crystal & symmetry & case & theory & remark & ω$_{max}$(Γ) [cm-1] \\
\hline
MgH$_4$O$_2$Br$_2$ & C2/m, #12 & on the lattice of MgH4O2I2 & r2SCAN & without LO-TO splitting & 3704 \\